DFT results

Crystal  Case  Theory  Remark  Energy barrier for germanium-vacancy migration parallel to [1-10] [eV]  Energy barrier for germanium-vacancy migration parallel to [11-4] [eV]  Energy barrier for migration of germanium self-interstitials parallel to [11-4] [eV]
Ge self-diffusion along the Σ9 (221)[1-10] symmetric tilt grain boundary in diamond-cubic Ge  charge state 0  r2SCAN  not checked against measurements  0.33  0.52  1.13